{"compound": "V_O–S complex near the a-SiO2/a-InGaZnO4 interface, model 2", "system": "1.2 Å deep in a-InGaZnO4, measured from interface 1", "method": "r2SCAN", "remark": "one site in one model; the glass itself may hold the carrier; includes a wider rearrangement of the stack; its depth differs with its charge; the same calculation in HSE06 missed its lab check", "transition level above valence band of amorphous InGaZnO4 (+2/0) [eV]": 0.50}
{"compound": "RhSi", "space_group": "Pnma", "system": "Pt on Si's site", "method": "r2SCAN + defect scattering theory", "remark": "not checked against measurements; only the initial slope, as a whole at.% may add far less", "residual resistivity in the dilute limit (averaged over directions) [μΩ cm per at.%]": 281, "residual resistivity in the dilute limit (along a) [μΩ cm per at.%]": 622, "residual resistivity in the dilute limit (along b) [μΩ cm per at.%]": 51.4, "residual resistivity in the dilute limit (along c) [μΩ cm per at.%]": 169}
{"compound": "the reaction CHCHCCCHC* → CHCHC* + CCHC* on Ir(211)", "method": "rev-vdW-DF2", "remark": "this method missed its lab check", "activation barrier from the adsorbed reactant [eV]": 1.34}
{"compound": "dried amorphous SiO2, with strained, exposed Si and 1.4 free OH per nm²", "system": "C atom (bonded to 2 H and 2 C; the lower in binding energy of 2 such) of intact adsorbed BuSH, coverage 0.69 per nm²", "method": "HSE06 ΔSCF on r2SCAN+rVV10 geometries", "remark": "its lab check passed, but had no case like this; one small patch, and a learned potential made the glass; the surface is metastable, as it has a lower form", "core-level C 1s binding energy (from the vacuum level of the adsorbate-free surface, calibrated to one measured line) [eV]": 290.76}